Calculated properties

[rev-vdW-DF2] decomposition of adsorbed RhCl(CO)2 to adsorbed RhCl(CO) and adsorbed CO on Rh(211) with 3.7 preadsorbed Si atoms per nm², slab cell with a surface area of 1.07 nm² (remark: this method missed its lab check on clean surfaces' barriers; a bond is so stretched that an adsorbate may be little more than its pieces; a ligand is bound by another atom than usual; an adsorbed state may be short-lived; it may split as it lands): activation barrier from the adsorbed reactant = 0.03 eV
[optB88-vdW//rev-vdW-DF2] Ru(PF3)5* → Ru(PF3)4* + PF3* on NH/Ru(0001) (NH precoverage = 5.7 nm⁻²), 1.59 nm² cell (remark: the same calculation in rev-vdW-DF2 missed its lab check on clean surfaces' barriers; only an estimate, as no saddle converged): activation barrier from the adsorbed reactant = 0.91 eV, energy of the transition state relative to the gas-phase reactant = 0.07 eV
[optB88-vdW//rev-vdW-DF2] reaction Ir(Me-amd)(CO)2* → Ir(CO)2* + Me-amd* on Ir(111) precovered with 7.4 O per nm², 1.61 nm² cell, Me-amd: N,N'-dimethylacetamidinate (remark: the same calculation in rev-vdW-DF2 missed its lab check on clean surfaces' barriers; DFT didn't follow the whole path): activation barrier from the adsorbed reactant = 0.92 eV, energy of the transition state relative to the gas-phase reactant = -1.33 eV
[r2SCAN+rVV10//rev-vdW-DF2] elementary step H2O* → OH* + H* on I-covered Mo(321) with 6.3 preadsorbed I atoms per nm², 1.11 nm² cell (remark: the same calculation in rev-vdW-DF2 missed its lab check on clean surfaces' barriers): activation barrier from the adsorbed reactant = 0.46 eV, reverse activation barrier from the separately adsorbed products = 1.78 eV, energy of the transition state less that on the clean surface, both relative to the gas = 0.28 eV
[r2SCAN+rVV10//rev-vdW-DF2] Al(C2H5)3* → Al(C2H5)2* + C2H5* on Al-terminated θ-CuAl2(001) with 6.2 preadsorbed I atoms per nm², 1.46 nm² cell (remark: the same calculation in rev-vdW-DF2 missed its lab check on clean surfaces' barriers): activation barrier from the adsorbed reactant = 1.09 eV, energy of the transition state relative to the gas-phase reactant = 0.39 eV
[r2SCAN+rVV10//rev-vdW-DF2] the reaction Ru(chd)(CO)3* → Ru(CO)3* + chd* on Al-terminated RuAl(100) precovered with 16.1 H per nm², 1.61 nm² cell, chd: 1,3-cyclohexadiene (remark: the same calculation in rev-vdW-DF2 missed its lab check on clean surfaces' barriers; a lower path may have been missed; only an estimate, as no saddle converged): activation barrier from the adsorbed reactant = 1.37 eV, energy of the transition state relative to the gas-phase reactant = -0.77 eV